| Compound | System | Theory | ¹¹⁵In nuclear quadrupole coupling constant [MHz] | EFG asymmetry (Vxx − Vyy)/Vzz | Site spin magnetisation (Voronoi-cell integration) [electrons] | Nd↑ − Nd↓ in the atom's PAW sphere [electrons] |
|---|---|---|---|---|---|---|
| c-In2O3 | Ag at the In position, charge -1, spin 1/2, on the In site with 6 O at a mean 2.19 Å, about C2 symmetry, nucleus: In with 6 O at 2.15 to 2.19 Å, 3.75 Å from the atom with the most spin, mean of 2 alike | DFT-HSE06 | 164 | 0.25 | 0.001 | 0.001 |